Calculated properties

cubic NbRuBi (F-43m, No. 216) | HSE06 | electron band mass: 0.32 m_e